First-principles data

According to PET-OMat-S (machine-learned potential), Hf4Tl3 in P6/mmm, No. 191 has a formation energy from the elements of 0.20 eV/atom.
At the r2SCAN meta-GGA level, V2MoN3 in Immm, No. 71 (remark: doubtful: it includes the strain energy of another functional's geometry) shows a formation energy from the elements of -0.80 eV/atom.
At the WC level, NbTiV2O8 in Pm, No. 6 shows a formation energy from the elements of -2.77 eV/atom.
According to r2SCAN meta-GGA, Al4P3Sb in Amm2 has a formation energy from the elements of -0.55 eV/atom.
At the r2SCAN meta-GGA level, BaSrSnPbO6 in Pmm2 (remark: doubtful) shows a formation energy from the elements of -2.15 eV/atom.
At the DFT (PBEsol) level, YInNi2O6 in R3, No. 146 shows a formation energy from the elements of -1.72 eV/atom.
At the PET-OMat-S (machine-learned potential) level, ordered SnS1.5Se0.5 in Cm, No. 8 (Cm ordered phase, 42% dissimilar pairs) (remark: doubtful: it includes the strain energy of another functional's geometry) shows a formation energy from the elements of -0.35 eV/atom.
As measured, CuGaSe2 (I-42d) has a formation enthalpy of -316.6 kJ/mol. According to DFT (PBE), CuGaSe2 in P4/mmm has a formation energy from the elements of -0.24 eV/atom.
At the r2SCAN meta-GGA level, cubic CsLiMoO4 shows a formation energy from the elements of -2.32 eV/atom.
At the PET-OMat-S (machine-learned potential) level, ordered Hf0.5Ti0.5Se2 in P-4m2, No. 115 shows a formation energy from the elements of -0.88 eV/atom.
According to r2SCAN+rVV10, Ti2CdPb in Pmmm, No. 47 has a formation energy from the elements of -0.03 eV/atom.
At the PET-MAD-S 1.6 (machine-learned potential) level, NbVSiGe in Pmmm, No. 47 shows a formation energy from the elements of -0.15 eV/atom.
According to DFT (PBEsol), Hf2ZrCN2 in I4/mmm, No. 139 has a formation energy from the elements of -1.68 eV/atom.
According to DFT (PBE), FeNi3ZnAl3 in P4mm, No. 99 has a formation energy from the elements of -0.49 eV/atom.
According to MACE-MPA-0 (machine-learned potential), CoPt2NiGe4 in Pm, No. 6 has a formation energy from the elements of -0.39 eV/atom.
At the DFT (PBEsol) level, V3Al2N in P4132, No. 213 shows a formation energy from the elements of -0.70 eV/atom.
According to SevenNet-0+D3(BJ) (machine-learned potential), MgB2F8 in P-3m1 has a formation energy from the elements of -3.03 eV/atom.
According to DFT (PBE), Sn5ZnSe6 in R3, No. 146 has a formation energy from the elements of -0.35 eV/atom.
According to revPBE, ordered Hf0.75Ti0.25O2 in P-4m2, No. 115 (remark: doubtful: it includes the strain energy of another functional's geometry) has a formation energy from the elements of -3.17 eV/atom.
According to SevenNet-0 (machine-learned potential), BaSrHfPbO6 in Pmm2 has a formation energy from the elements of -2.55 eV/atom.
According to rSCAN, Ca4SiIBr3 in P-43m (remark: doubtful: it includes the strain energy of another functional's geometry) has a formation energy from the elements of -1.37 eV/atom.
At the DFT (PBE) level, ordered Al0.25Ga0.75Sb in Cm, No. 8 (remark: doubtful: it includes the strain energy of another functional's geometry) shows a formation energy from the elements of -0.14 eV/atom.
At the DFT (PBEsol) level, Cu3PBi in Pmm2 shows a formation energy from the elements of 0.13 eV/atom.
According to DFT (PBE), ZrWO2 in P-6 has a formation energy from the elements of -1.42 eV/atom.
According to PET-MAD-S 1.6 (machine-learned potential), Na2RbS3 in Amm2, No. 38 has a formation energy from the elements of -1.02 eV/atom.
According to PBE+D3(BJ), W3MoS8 in P-6m2 has a formation energy from the elements of -0.98 eV/atom.
According to AM05, Sr2InNbO6 in Amm2, No. 38 (remark: doubtful: it includes the strain energy of another functional's geometry) has a formation energy from the elements of -2.69 eV/atom.
At the DFT (PBE) level, Zr4Co7Ge6 in Im-3m, No. 229 (remark: doubtful: it includes the strain energy of another functional's geometry) shows a formation energy from the elements of -0.58 eV/atom.
According to PBE+U, Rb2CoGe2O6 in C2221, No. 20 has a formation energy from the elements of -2.02 eV/atom.
At the DFT (PBE) level, HfSi3O8 in R3m, No. 160 shows a formation energy from the elements of -2.76 eV/atom.
According to DFT-LDA, Sn7Se6Te in C2/m, No. 12 has a formation energy from the elements of -0.36 eV/atom.
According to r2SCAN meta-GGA, ordered Sc0.5In0.5N in Amm2, No. 38 has a formation energy from the elements of -1.04 eV/atom.